Pu2O2Te (P-3m1) by DFT (r2SCAN) (remark: doubtful) => electronic density of states near the Fermi level (within about 0.2 eV) 0.581 states/eV per atom, spin polarisation near the Fermi level 99.99 %
MgHg3S4 (R3m), on the lattice of MgCd3S4 by hybrid DFT (HSE06) => calculated band gap 1.00 eV
Zn₅Al₂ (I4/mmm, No. 139), 2.5 GPa by DFT (PBEsol) => electronic density of states near the Fermi level (within about 0.2 eV) 0.281 states/eV per atom
Ag2CdGeSeTe3 (P1) by DFT (LDA) (remark: doubtful: it includes the strain energy of another functional's geometry) => ΔE relative to the Cm ordered structure (50% unlike pairs) 0.065 meV per atom
HBr phase III (Cmc21), +2.4% biaxial strain in the (001) plane by DFT (r2SCAN) => calculated band gap 5.19 eV
Ni₂AuCuIn₈ (P422, No. 89) by HSE12+SOC => calculated band gap 0.00 eV
C₁₀H₂₀MgO₁₂ (P1̄, No. 2), 0.5 GPa by DFT (LDA) (remark: doubtful) => harmonic mean of the directional hole effective masses 4.091 m_e
Ge3H12AlN (R3m) by rVV10 (remark: without LO-TO splitting) => top zone-centre optical mode 2126 cm⁻¹
CaRuC (P4/nmm, No. 129) by hybrid DFT (HSE06) => electronic density of states near the Fermi level (within about 0.2 eV) 0.179 states/eV per atom, Hill shear modulus 42.23 GPa, Hill-averaged Young's modulus 104.3 GPa, c11 204.1 GPa, c12 78.85 GPa, c13 14.12 GPa
Sn (P6₃/mmc, No. 194) by DFT (PBEsol) => Debye temperature Θ_D from the average sound velocity 202.0 K [observed: Sn (white): Debye temperature = 200 K (low temperature limit)]
Co4NiCu5 (Cm), +2.4% biaxial strain in the (100) plane by EAM (force field) => volume 11.8 Å³ per atom
Y₂Pt₄ZnGa₃ (P4̄m2, No. 115) by DFT (PBEsol) => heat of formation -0.93 eV per atom
Co2AgCu (P4mm) by DFT (LDA) => volume 11.8 Å³ per atom
Cd2Zn2SeTe3 (P-4m2) by PBEsol+D3(BJ) => volume 28.2 Å³ per atom
La₂GaTe (R3̄m, No. 166) by DFT (PBEsol) => frequency of the lowest Γ-point optical mode (negative values denote imaginary frequencies) 94.98 cm⁻¹
Zn₄TeSSe₂ (P1, No. 1) by Stillinger-Weber (force field) => K_0 79 GPa
AuAlS2 (P42/m) by DFT (PBEsol) (remark: doubtful: it relaxed to a cell whose proportions differ from the given one's by over 8%) => ε_s 6.3
ScGaGe (Cmcm, No. 63) by r2SCAN+rVV10 => electronic density of states near the Fermi level (within about 0.2 eV) 0.338 states/eV per atom
Mg₂SnSiN₄ (I4̄2m, No. 121) by TPSS => calculated band gap 1.26 eV
SiO2 (P6222), +2.4% uniaxial strain along [0001], other dimensions held by DFT (r2SCAN) => strain energy per atom 5.097 meV per atom, longitudinal stress in uniaxial tension (+) or compression (−) 4.967 GPa
TiZrCN (P4/mmm, No. 123) by DFT (LDA) => heat of formation -1.55 eV per atom
KBaP (F-43m) by RPA@r2SCAN => heat of formation -0.83 eV per atom
Sc₄PtCdAlGa (R3m, No. 160) by MACE-MPA-0 (machine-learned potential) => heat of formation -0.65 eV per atom
MgMn4Se2Te3 (I-4m2), spins alternating (100) planes by hybrid DFT (HSE06) => largest single-site spin moment (m_max) 4.485 μ_B